Computed values

| formula | system | theory | remark | result |
|---|---|---|---|---|
| H-covered Ge(001)-2×1 | reaction H* + H* → H2(g) (recombinative desorption) with one atom from each of two neighbouring top atoms that aren't dimerised (GeH-H and SnH-H), 2.56 nm² cell | r2SCAN+rVV10 | - | ZPE correction to E_a -0.06 eV; ZPE(separated products) − ZPE(initial state) -0.11 eV |
| Si(111) surface covered with adsorbed chlorine | reaction SiH4(g) + Cl* → H* + SiH3Cl(g) (exchange with a surface group; the two bonds swap partners) at a surface Si atom, surface cell area 1.15 nm² | r2SCAN+rVV10 | - | difference in zero-point energy between the transition state and the adsorbed state 0.01 eV; zero-point vibrational energy (ZPVE) correction to the TS energy, relative to the separated reactants 0.03 eV; change in zero-point energy on adsorption, before reaction 0.02 eV; zero-point energy correction to the reaction energy from the separated reactants to the separated products 0.03 eV |
| non-crystalline HfO₂ with 6.7 F atoms per square nanometre | ligand transfer F* + Si(CH3)3(NMe2) → NMe2* + SiF(CH3)3, which hands NMe2 to a top Hf atom (originally bonded to 5 F and 1 O), surface unit cell of 1.19 nm² | r2SCAN+rVV10 | one patch of a glass that a learned potential made; the surface is metastable, as it has a lower form | ZPVE correction to the activation barrier from the adsorbed state -0.02 eV; ZPE correction to E_TS (referenced to separated reactants) -0.01 eV; ZPVE correction to the adsorption energy before reaction 0 eV |
| AlN(101̄0) with NH₂ on every surface Al and H on every surface N, one per atom | reaction N-H* + TiCl4 → N-TiCl3* + HCl (first ligand exchange), surface cell area 0.93 nm² | r2SCAN+rVV10 | other bonds change too | difference in zero-point energy between the transition state and the adsorbed state -0.10 eV; zero-point vibrational energy (ZPVE) correction to the TS energy, relative to the separated reactants -0.06 eV; zero-point energy correction to the reaction energy from the separated reactants to the separated products -0.10 eV |
| hydroxylated (101) face of α-cristobalite (SiO₂) bearing 4.9 Q³ silanols per nm² | etch step (*CH2)(*O)2SiF + H2O(g) → (*CH2)(*O)SiF(OH) + *OH (H2O breaking the Si-O back bond; CH2 in place of one of the site's O neighbours), 1.63 nm² supercell | r2SCAN+rVV10 | - | change in zero-point energy from the adsorbed reactant to the transition state -0.04 eV; zero-point vibrational energy (ZPVE) contribution to the transition state energy relative to isolated reactants 0.06 eV; change in zero-point energy upon adsorption, before reaction 0.09 eV; change in zero-point energy from the separated reactants to the product 0.11 eV |
| clean bixbyite In₂O₃(111) | ligand transfer O* + SF4 → O-SF3* + F*, which hands F to a top In atom (originally bonded to 5 O), surface unit cell of 1.78 nm² | r2SCAN+rVV10 | - | ZPVE correction to the activation barrier from the adsorbed state -0.01 eV; ZPE correction to E_TS (referenced to separated reactants) 0.00 eV; ZPVE correction to the adsorption energy before reaction 0.01 eV |
| otherwise H-terminated Si(001)-(2×1) | reaction SiH3CH3(g) → SiH3* + CH3* (dissociative adsorption; SiH3 goes to the Ge atom and CH3 to the Si atom) at the two atoms of one dimer (bare Si and bare Ge), surface cell area 2.36 nm² | r2SCAN+rVV10 | - | difference in zero-point energy between the transition state and the adsorbed state 0.00 eV; zero-point vibrational energy (ZPVE) correction to the TS energy, relative to the separated reactants 0.03 eV; change in zero-point energy on adsorption, before reaction 0.03 eV; zero-point vibrational energy (ZPVE) correction to the reaction energy of the product relative to the separated reactants 0.03 eV |
| GaN(101̄0) with NH₂ on every surface Ga and H on every surface N, one per atom | reaction N-H* + Hf(NMe2)4 → N-Hf(NMe2)3* + HNMe2 (first ligand exchange), surface cell area 0.99 nm² | r2SCAN+rVV10 | - | difference in zero-point energy between the transition state and the adsorbed state -0.08 eV; zero-point vibrational energy (ZPVE) correction to the TS energy, relative to the separated reactants -0.09 eV; change in zero-point energy on adsorption, before reaction -0.01 eV; zero-point energy correction to the reaction energy from the separated reactants to the separated products 0.05 eV |